Simulation summary

- diamond cubic Si (Fd-3m), Al on Si's site next to Au on Si's site, charge -1, spin 1/2, about Cs symmetry, nucleus: Si with 4 Si at 2.32 to 2.36 Å, 4.7 Å from the atom with the most spin, mean of 2 alike: r2SCAN on HSE06 geometries (remark: the isotropic part lacks core polarization) ²⁹Si isotropic hyperfine coupling constant -15.3 MHz, axial spin-dipolar term b of the ²⁹Si A-tensor (A∥ = a_iso + 2b) -2.73 MHz